{"formula": "InTiPt6", "sg": "P4/mmm", "xc": "PBEsol", "volume per atom [Å^3/atom]": 15.3}
{"formula": "trigonal Al2 Cu1 Pt3", "sg": "P3m1", "case": "+3.6% biaxial strain parallel to (0001), zero out-of-plane strain", "xc": "PET-MAD-S 1.6 (machine-learned potential)", "frequency of the lowest Γ-point optical mode (negative values denote imaginary frequencies) [cm^-1]": 36.55}
{"formula": "rock-salt hafnium(IV) carbide", "case": "+1% uniaxial strain parallel to [110]", "xc": "HSE06", "calculated energy band gap [eV]": 0.00}
{"formula": "rhombohedral Al1 Ga1 Mg3 Se6", "sg": "R3m", "xc": "PBEsol", "enthalpy of formation [eV/atom]": -0.88}